- potassium neptunium plutonium sulfide K4NpPu3S8 (space group R-3m): r2SCAN+rVV10 shifted to the HSE06 gap ordinary index no at 589 nm (E ⊥ c) 2.27, refractive index along the c axis at 589 nm 2.21
- barium aluminum chromium telluride Ba2AlCrTe5 (space group Cmc21): r2SCAN+rVV10 shifted to the HSE06 gap refractive index along the a axis at 589 nm 2.81, refractive index along the b axis at 589 nm 2.90, refractive index along the c axis at 589 nm 3.00